{"compound": "Pd₄BiAs₃(010) slab", "space_group": "Imm2", "system": "12.0 Å film", "method": "r²SCAN+SOC", "work function [eV]": 5.06}
{"compound": "GaAl₃N₃Sb", "system": "neutral antimony vacancy in a sheet, 32-atom cell", "method": "HSE06", "remark": "doubtful", "work function [eV]": 4.37}
{"compound": "Bi₂Sb₄SeTe₈", "system": "neutral selenium antisite on the antimony site (site 3 of 4) in a sheet, 30-atom cell", "method": "LDA", "remark": "doubtful", "work function [eV]": 5.15}
{"compound": "Ba2TaO4", "space_group": "I4/mmm", "system": "(001) surface, 13.3 Å film", "method": "PBEsol", "work function [eV]": 2.36}
{"compound": "Pt₈Al(100) slab", "space_group": "I4/mmm", "system": "8.3 Å film", "method": "SG4", "work function [eV]": 5.12}
{"compound": "CaAu2In2", "space_group": "I4/mmm", "system": "(100) surface, 8.6 Å film", "method": "r²SCAN+D3(BJ)-ATM", "work function [eV]": 3.95}
{"compound": "YScSe₂(112̄0) slab", "space_group": "P3̄m1", "system": "9.5 Å film", "method": "LDA", "work function [eV]": 3.19}
{"compound": "CrTiHfN₃(112̄0) slab", "space_group": "P3m1", "system": "7.7 Å film", "method": "HSE03", "remark": "not the ground state; doubtful: this k-mesh is coarse for a metal", "work function [eV]": 3.43}
{"compound": "ScHfSn", "system": "thin (100)-oriented layer, about 8 Å thick ({110} on the underlying tetragonal axes), with Zr for the outermost Sc", "method": "r2SCAN", "work function [eV]": 3.93}
{"compound": "Y₅Au₄Al(110) slab", "space_group": "P4/mmm", "system": "7.5 Å film", "method": "GAM", "work function [eV]": 3.33}
{"compound": "La₂Cu₂O₅(100) slab", "space_group": "Pbam", "system": "5.4 Å film", "method": "r²SCAN+SOC", "work function [eV]": 3.62}
{"compound": "Ca₂Ag(101) slab", "space_group": "I4/mcm", "system": "12.2 Å film", "method": "HSEsol+SOC", "work function [eV]": 2.89}
{"compound": "Rb2IrO2F4", "space_group": "C2/m", "system": "(110) surface, 10.3 Å film", "method": "PBEsol", "work function [eV]": 4.05}
{"compound": "ZrIr₆Al₅(010) slab", "space_group": "Cmmm", "system": "6.3 Å film", "method": "PBEsol", "work function [eV]": 5.05}
{"compound": "LaRh₂(101̄0) slab", "space_group": "P6₃/mmc", "system": "9.3 Å film", "method": "r²SCAN+SOC", "work function [eV]": 2.70}
{"compound": "Fe₄Co₃(0001) slab", "space_group": "R3̄m", "system": "11.3 Å film", "method": "r²SCAN+rVV10", "work function [eV]": 4.05}
{"compound": "RhCo₈(100) slab", "space_group": "I4/mmm", "system": "14.9 Å film", "method": "PBEsol", "work function [eV]": 4.55}
{"compound": "Ti2NbC", "system": "(100) film, about 10 Å thick (on the ordered crystal's own axes), with Cr for the outermost Ti", "method": "HSE06", "remark": "doubtful", "work function [eV]": 4.34}
{"compound": "NbIrB₃(001) slab", "space_group": "Cmcm", "system": "4.7 Å film", "method": "PBEsol", "work function [eV]": 5.16}
{"compound": "Ta₄WSe₁₀", "system": "tantalum-site antimony (site 4 of 4) in a sheet, 1 in 8", "method": "vdW-DF2", "work function [eV]": 5.71}
{"compound": "Nb₂S(100) slab", "space_group": "C2/m", "system": "20.4 Å film", "method": "r²SCAN+SOC", "work function [eV]": 3.94}
{"compound": "TaW4Ir5", "space_group": "P4/mmm", "system": "(110) surface, 3.9 Å film", "method": "v2-sregTM", "work function [eV]": 4.64}
{"compound": "CsVSSe₂(010) slab", "space_group": "P1̄", "system": "19.7 Å film", "method": "PBEsol", "work function [eV]": 3.33}
{"compound": "AgAuPdSn(110) slab", "space_group": "F4̄3m", "system": "18.4 Å film", "method": "r²SCAN+rVV10", "work function [eV]": 4.61}